Crystal & Space group & Case & experiment & Method & Remark & Result \\
\hline
orthorhombic La2Ti2O7 & Cmc21, No. 36 & +1% biaxial strain in the (001) plane & unstrained La2Ti2O7 (monoclinic perovskite, P21): band gap = 3.8 eV & DFT-PBEsol & - & calculated direct band gap 2.794 eV \\
tetragonal NaPdPSe4 & I4/mcm, No. 140 & - & - & PBE0@PBE & - & calculated direct band gap 2.787 eV \\
GeSiC2 & P63mc & - & - & HSE03 & - & calculated direct band gap 3.990 eV \\
hexagonal Pd6Ge2Si & P-62m, No. 189 & P-62m order with 50% unlike pairs & - & DFT (LDA) & - & D(E) averaged from about 0.4 eV below to about 0.4 eV above EF 0.246 states/eV per atom \\
L11 PtCo & - & - & PtCo (phase not stated): density = 15.74 g/cm³ (annealed, partially ordered) & DFT-PBE & - & ρ 15.50 g/cc; mean nearest-neighbour distance 2.659 Å; unit-cell parameter a 2.701 Å; lattice parameter c 12.92 Å; Co-site bond length averaged over the 12 nearest neighbours 2.680 Å \\
orthorhombic Hg2SSe & Amm2, No. 38 & - & - & SevenNet-l3i5 (machine-learned potential) & doubtful: it includes the strain energy of another functional's geometry & formation enthalpy 0.1 eV atom⁻¹ \\
wurtzite AlN & - & - & - & WC & - & CBM effective mass 0.29 mₑ \\
trigonal WNbS2Se2 & P3m1, No. 156 & - & - & LDA+SOC & - & D(E) averaged from about 0.2 eV below to about 0.2 eV above EF 0.471 states/eV per atom \\
orthorhombic VSi & Cmmm, No. 65 & - & - & PET-OMAD-S (machine-learned potential) & - & minimum optical phonon frequency ω_min at the Γ point (imaginary modes negative) 20.33 cm-1 \\
Ba2MnCrO6 & P4/mmm & - & - & AM05+U & not the ground state & net spin moment 0.5 μ_B/atom \\
rhombohedral SnZn4O5 & R3m, No. 160 & - & - & MACE-MPA-0 (machine-learned potential) & - & formation enthalpy -1.4 eV atom⁻¹ \\
cubic Ni2AuSn & Fm-3m, No. 225 & - & - & rSCAN & - & calculated VBM–CBM gap 0.0 eV \\